First-principles data

With r²SCAN, we obtain for an O atom (bonded to 2 In and 2 Zn; 3.04 Å from the defect) at interstitial H (charge +1; as a hydroxyl; nearest metals Zn at 2.4 Å, Zn at 2.6 Å, In at 2.7 Å, In at 2.7 Å and In at 2.8 Å) in amorphous oxide with a metal composition of In:Ga:Zn = 2:2:1 (remark: not checked against measurements; a learned potential made the glass; without the cell's charged background, about 0.2 eV higher per unit of positive charge; with the core hole its sign may differ) an initial-state O 1s binding-energy shift (relative to its element's mean in the defect-free film) of -0.08 eV and an initial-state O 1s binding-energy shift (relative to the same atom without the defect) of 0.10 eV.
With GGA-PBEsol, we obtain for polar orthorhombic (Pca21) HfO2 with Dy on 12.5% of the cation sites and compensating vacancies on 3.12% of the O sites (zero external stress, one Hf28Dy4O62 SQS supercell, one domain, index 1 for the long axis and 3 for the polar axis, pointing along P relative to fluorite) (remark: not checked against measurements) an elastic constant C44 of 74 GPa, an elastic constant C55 of 54 GPa and an elastic constant C66 of 100 GPa.
Calculations on the etch step *NbO + *Cl → NbOCl(g) (the Nb is an adatom, and takes Cl from the terrace) on Nb(110) with 3.3×10¹⁴ Cl/cm² on its terrace (surface area of 1.23 nm² per cell) with rev-vdW-DF2//r2SCAN+rVV10 (remark: not checked against measurements; its electronic state is in doubt) yield an activation barrier of 0.48 eV.
With a mean-field microkinetic model on RPBE//rev-vdW-DF2 (worse than guessing on published processes), we obtain for thermal ALD of MoSi2 on Si-terminated tetragonal MoSi2(112) from MoI4, then SiH3CH3 (doses: 10 Pa for 2 s then 100 Pa for 10 s, with 5 s purges) (remark: this model missed its lab check; growth from the precursor alone may be false; saturation is unsure, as dense layers rebuild the surface; no growth of MoSi2; that may be false, as this functional puts deposition too far uphill) a net Mo growth per cycle (100 °C) of 0.00 atoms/nm², a net Si growth per cycle (100 °C) of 0.00 atoms/nm², a net Mo growth per cycle (200 °C) of 0.00 atoms/nm² and a net Si growth per cycle (200 °C) of 0.00 atoms/nm².
With r2SCAN+rVV10, we obtain for H2O adsorbed on a full inhibitor layer of ethanol (bound by EtOH + OH* → C2H5O* + H2O; 4.1 per nm²) on amorphous TiO2 with 4.1 OH per nm² (1.46 nm² cell) (remark: this method missed its lab check on layers' densities and losses; one patch of a glass that a learned potential made) a molecular adsorption energy (negative if bound) of -0.87 eV.
With r2SCAN+rVV10, we obtain for the reaction [C2H5O]* + Hf(NMe2)4 → NMe2* + [C2H5O]Hf(NMe2)3 (Hf(NMe2)4 = tetrakis(dimethylamido)hafnium) at a full inhibitor layer of ethanol (bound by EtOH → C2H5O* + ½ H2; 5.7 per nm²) on bare (0001) face of ruthenium (A = 1.57 nm² per cell) (remark: not checked against measurements; from a constrained structure, not a true saddle; the top may be a constrained point on the way into the layer) a transition-state energy (relative to the separated reactants) of 1.22 eV.
Calculations on the reaction Cl(g) → Cl(surface) on Cl-adsorbed Al(111) (θ = 3.6 Cl/nm², initially adsorbate-free surface) (surface area of 0.83 nm² per cell) with rev-vdW-DF2//r2SCAN+rVV10 (remark: r2SCAN+rVV10 missed its lab check; a rebuilt layer, which a real surface needn't reach) yield a mean reaction energy (from zero up to this coverage) of -3.51 eV.
Calculations on Zn_{i} migration in TaSi2 (tantalum silicide) in P6_222, #180 with PBEsol on r2SCAN geometries (remark: not checked against measurements) yield a migration barrier (along [100]) of 0.80 eV, a migration barrier (in all three dimensions) of 1.49 eV and a solution energy at the highest saddle (against bulk Zn) of 4.74 eV.
Calculations on ZrOsGe in P-62m (r2SCAN structure) with HSE06 + Boltzmann transport with a constant mean free path (remark: not checked against measurements) yield a transverse orbital magnetoresistance Δρ/ρ (averaged over three axes, with field times mean free path at 100 T nm) of 1.5 %, a transverse orbital magnetoresistance Δρ/ρ (averaged over three axes, with field times mean free path at 1000 T nm) of 48 %, a longitudinal orbital magnetoresistance Δρ/ρ (averaged over three axes, with field times mean free path at 100 T nm) of 0.57 % and a longitudinal orbital magnetoresistance Δρ/ρ (averaged over three axes, with field times mean free path at 1000 T nm) of 11 %.
With ωB97M-V//ωB97X-D3(BJ), we obtain for the gas-phase dissociation W(NH2)3⁻ → W(NH2)2 + NH2⁻ (remark: not checked against measurements; a ground state's spin is unsure) a dissociation energy at 0 K of 3.83 eV.
Calculations on Sc3MgRu2 intermetallic in P4/mmm, #123 (monocrystalline with (110) top facet, current flow in the plane of that facet and normal to [1-10], zero surface specularity) with r2SCAN + a Boltzmann size-effect model (remark: not checked against measurements; its bulk resistivity comes from a calculation that missed its lab check) yield a thin-film resistivity at 295 K (5 nm thick) of 16.0 μΩ cm, a thin-film resistivity at 295 K (10 nm thick) of 13.2 μΩ cm and a thin-film resistivity at 295 K (20 nm thick) of 11.7 μΩ cm.
With r2SCAN-D4//ωB97X-D3(BJ), we obtain for gaseous PtBr2 (name: platinum dibromide) (remark: the singlet is spin-contaminated, so the true gap is probably about twice this) an electronic energy of the singlet relative to the triplet of 0.22 eV.
With rev-vdW-DF2, we obtain for TiCpCl adsorbed on Al-terminated Al3Ti(110) (remark: this method missed its lab check) a formation energy (against Ti(s), CH4(g), HCl(g) and H2(g)) of 2.41 eV.
With GGA-PBEsol, we obtain for the Fe_{i} defect in α-quartz SiO2 in P3_221, #154 (at the energy minimum of the migration path) (remark: not checked against measurements) a relaxation volume (charge +1, Fermi level at the valence band top) of 10.1 Å³ and a relaxation volume (charge +1, Fermi level at the conduction band bottom) of 22.6 Å³.
With r²SCAN, we obtain for MgO (magnesium oxide) in Fm-3m, #225 ([110] tensile deformation with full transverse and shear relaxation) (remark: past the first instability in r2SCAN) a volume change (at 17.5% tensile strain) of 13.0 %, a volume change (at 20% tensile strain) of 15.1 %, a volume change (at 22.5% tensile strain) of 17.3 %, a volume change (at 25% tensile strain) of 19.6 %, a volume change (at 27.5% tensile strain) of 21.9 % and a volume change (at 30% tensile strain) of 24.4 %.
Calculations on an O atom (bonded to 3 Ga; 3.62 Å from the defect) (the lower in coupling of 2 such) at interstitial H (charge -1; as a hydroxyl; nearest metals Ga at 2.4 Å, Ga at 2.7 Å, Ga at 2.8 Å, Ga at 2.9 Å and Ga at 3.1 Å) in amorphous Ga2O3 (a-Ga2O3) with HSE06 on r2SCAN geometries (remark: such values missed their lab check; a learned potential made the glass; metals trap two of the electrons, and in HSE06 such forms are almost never as stable as charge +1) yield a quadrupole coupling C_Q of ¹⁷O of 4.05 MHz.